Q: What does RPBE ΔSCF on r2SCAN+rVV10 geometries give for a Ru atom (in O3Ru; bonded to 3 O, and to 2 Ru of the surface) of reacted RuO4 (split into O2Ru (on Al and Ru) and 2 × O (on Al and Ru)) on bare RuAl (110) substrate (coverage 1.00 per nm²) (remark: not checked against measurements; other products may be lower; less sure for a transition metal in a compound)?
A: The core-level Ru 3d5/2 binding-energy shift (relative to Ru bonded to 4 O in gaseous RuO4, after adding the adsorbate-free surface's work function) is -9.50 eV.